Simulation summary

| crystal | space group | system | functional | remark | result |
|---|---|---|---|---|---|
| tetragonal GaIr2Y5 | No. 140 | - | r²SCAN | - | field gradient Vzz (Ir) -17.7 ×10²¹ V/m²; field gradient's asymmetry (Ir) 0.16; quadrupole coupling size (Ir) 349 MHz; highest NQR line (Ir) 175 MHz |
| BaAuP | P63/mmc | - | r2SCAN+rVV10 | - | quadrupole coupling size (Au) 747 MHz; highest NQR line (Au) 374 MHz |
| GaN–In0.125Al0.375Ga0.5N heterointerface, (10−10) orientation, at the in-plane lattice constant of GaN | - | - | HSE06 + SOC | the electron barrier from the first layer into the second missed its lab check | electron barrier from the first layer into the second 0.023 eV |
| cubic GaMnRhZn | No. 216 | - | r²SCAN | - | energy above hull 15 meV/atom |
| monoclinic F8Hg2Ir | No. 12 | 193Ir Mössbauer spectrum | r²SCAN | - | quadrupole splitting (Ir) -6.67 mm/s; field gradient Vzz (Ir) -41.6 ×10²¹ V/m²; field gradient's asymmetry (Ir) 0.49 |
| rhombohedral AuBa2Mg | No. 160 | - | r2SCAN+rVV10 | - | energy above hull 47 meV/atom; cohesive energy 2.91 eV/atom; states at Fermi level 0.84 per eV per atom; unenhanced Sommerfeld coefficient 7.88 mJ/(mol K²); density 4.98 g/cm³; formation energy with spin-orbit coupling -0.395 eV/atom |
| rhombohedral BiCa2O6Y | No. 146 | positive charge carriers (holes) | HSE06 + SOC | The holes are so heavy that they may hop rather than move in bands, which the calculation assumes | Seebeck coefficient at 900 K (doping 1e+18 per cm³) 914 μV/K; Seebeck coefficient at 900 K (doping 1e+19 per cm³) 716 μV/K; Seebeck coefficient at 900 K (doping 1e+20 per cm³) 518 μV/K; Seebeck coefficient at 900 K (doping 1e+21 per cm³) 319 μV/K |
| tetragonal AuPt3Si4Sr2 | No. 115 | - | r²SCAN | - | field gradient Vzz (Au) 5.04 ×10²¹ V/m²; field gradient's asymmetry (Au) 0.00 |
| orthorhombic CrIr2Ni2 | No. 71 | - | r2SCAN + SOC | - | magnetic anisotropy constant 4.30 MJ/m³; magnetic anisotropy energy 1.7 meV per magnetic atom |
| NaSr3Be3(BO3)3F4 | R3m | - | r²SCAN | - | rms displacement along one axis at 0 K (Na) 0.070 Å; rms displacement along one axis at 0 K (Sr) 0.042 Å; rms displacement along one axis at 0 K (Be) 0.059 Å; rms displacement along one axis at 0 K (B) 0.054 Å; rms displacement along one axis at 0 K (O) 0.060 Å; rms displacement along one axis at 0 K (F) 0.062 Å |
| orthorhombic CdCu2GeS2Se2 | No. 42 | - | r²SCAN | - | rms displacement at 298 K (Ge, a) 0.093 Å; rms displacement at 298 K (Ge, b) 0.092 Å; rms displacement at 298 K (Ge, c) 0.089 Å; rms displacement at 298 K (Se, a) 0.108 Å; rms displacement at 298 K (Se, b) 0.098 Å; rms displacement at 298 K (Se, c) 0.099 Å |
| triclinic Li3MnO6Pb | No. 1 | - | HSE | - | computed band gap 1.38 eV |